DFT results

## tetragonal scheelite bismuth vanadate, (0 0 1) surface, d_slab = 5.8 Å
SCAN results
remark: doubtful: it includes the strain energy of another functional's geometry
surface energy: 0.44 J/m^2

## Ga2AlN3 (P3m1), (11-20) surface, 4.7 Å film
DFT (PBEsol) results
surface energy: 2.17 J/m^2

## rock-salt TiN (Fm-3m), (001) surface, 14.9 Å film
DFT (PBE) results
surface energy: 1.28 J/m^2

## KBiS2 (R-3m), (10-10) surface, 3.6 Å film
r2SCAN meta-GGA results
surface energy: 0.47 J/m^2

## B2 MgY (Pm-3m), (110) surface, 10.8 Å film
SevenNet-0 (machine-learned potential) results
surface energy: 0.62 J/m^2

## VO2(B) (C2/m), (100) surface, 5.7 Å film
MACE-MPA-0 (machine-learned potential) results
surface energy: 0.44 J/m^2

## Cr3Se4 (C2/m), (0 0 1) surface, d_slab = 11.2 Å
DFT (PBEsol) results
surface energy: 1.23 J/m^2

## face-centered cubic titanium, (1 1 0) surface, d_slab = 8.6 Å
MACE-MPA-0 (machine-learned potential) results
surface energy: 1.88 J/m^2
measured: Ti (phase not stated): mean surface energy = 1.7 J/m² (high temperature, printed temperature unit doubtful)

## GaTaC2 (R3m), (11-20) surface, d_slab = 3.4 Å
DFT (PBE) results
surface energy: 1.75 J/m^2

## orthorhombic Cu2GeSe3 (Imm2), (100) surface, 7.9 Å film
MACE-MPA-0 (machine-learned potential) results
surface energy: 0.29 J/m^2

## MoB (I41/amd), (110) surface, 6.6 Å film
r2SCAN meta-GGA results
remark: doubtful: it includes the strain energy of another functional's geometry
surface energy: 2.73 J/m^2

## hexagonal close-packed nickel, (0001) surface, d_slab = 18.1 Å
PET-OMat-S (machine-learned potential) results
surface energy: 1.95 J/m^2
measured: Ni (Fm-3m): mean surface energy = 1.94 J/m² (at melting point, in vacuum, zero creep)

## wurtzite InN (P63mc), (10-10) surface, 9.2 Å film
DFT (PBE) results
remark: doubtful: it includes the strain energy of another functional's geometry
surface energy: 1.24 J/m^2

## InB2P3 (Imm2), (1 0 0) surface, d_slab = 6.8 Å
PBEsol+D3(BJ) results
remark: doubtful: it includes the strain energy of another functional's geometry
surface energy: 1.28 J/m^2

## molybdenum phosphide (P63/mmc), (10-10) surface, d_slab = 8.3 Å
PW91 results
remark: doubtful: it includes the strain energy of another functional's geometry
surface energy: 1.45 J/m^2

## Nb2CN (P-3m1), (11-20) surface, d_slab = 10.5 Å
PET-MAD-S 1.6 (machine-learned potential) results
surface energy: 3.13 J/m^2